First-principles data

- rock-salt MgO supercell with 6 of its 16 Mg atoms replaced by Be, one quasi-random cell, stress-free, space group P1, pseudocubic axes a ≤ b ≤ c: LDA (remark: the same calculation in r2SCAN+rVV10 missed its lab check; the rock-salt cell is probably only metastable; the rock-salt cell is far from its ideal form) soft-mode frequency (E ∥ a) 75 1/cm, soft-mode frequency (E ∥ b) 508 1/cm, soft-mode frequency along the c axis 251 1/cm, soft-mode fraction of the ionic dielectric constant along a 0.38, relative weight of the soft mode in the phonon part of the permittivity (E ∥ b) 0.07, fractional soft-mode contribution to ε$_{ion}$ along c 0.13
- rutile modification of TiO$_{2}$, (110) film at +0.5% biaxial strain, space group Ima2, the ideal rutile cell's axes a ≤ b: GGA-PBEsol (remark: the same calculation in r2SCAN+rVV10 missed its lab check; r2SCAN+rVV10 missed a lab check of how strain shifts anatase's soft mode; undoped rutile TiO2 comes out much too soft) soft-mode frequency (E ∥ a) 85 1/cm, soft-mode frequency (E ∥ b) 85 1/cm, soft-mode frequency along the c axis 56 1/cm, soft-mode fraction of the ionic dielectric constant along a 0.20, relative weight of the soft mode in the phonon part of the permittivity (E ∥ b) 0.20, fractional soft-mode contribution to ε$_{ion}$ along c 0.69